1. Hg2Ge2P3As (space group C2, #5), S(P) defect (site 2 of 2), 1 in every 12 substituted: PBEsol+D3 theoretical energy gap between occupied and unoccupied states 0.000 eV
2. NiV2Se6 (space group C2/m, #12): rVV10 density of electronic states g(E) within roughly 0.4 eV on either side of the Fermi level 0.395 states/eV per atom